Computed values

Calculations on a neutral As-on-Ga antisite in In5Ga3As8 (P3m1) (32-atom cell, from the pure elements) with SevenNet-l3i5+D3(BJ) (machine-learned potential) yield an E_f of 1.31 eV.